{"compound": "CrCo2ZnN", "space_group": "P4/mmm", "method": "r²SCAN", "quadrupole coupling size (Co) [MHz]": 37.3, "highest NQR line (Co) [MHz]": 7.99, "field gradient Vzz (Zn) [×10²¹ V/m²]": 1.06, "field gradient's asymmetry (Zn)": 0.00, "quadrupole coupling size (Zn) [MHz]": 3.12, "highest NQR line (Zn) [MHz]": 0.935}
{"compound": "Sr2Cu4AuAs3", "space_group": "P-4m2", "method": "r²SCAN", "unscreened plasma energy of free electrons [eV]": 3.60, "least unscreened plasma energy over polarisations [eV]": 1.68, "lowest plasmon [eV]": 13.79, "sunlight absorbed by an opaque piece [%]": 51, "daylight through a 10 nm film [%]": 39, "width of hyperbolic range [eV]": 0.17}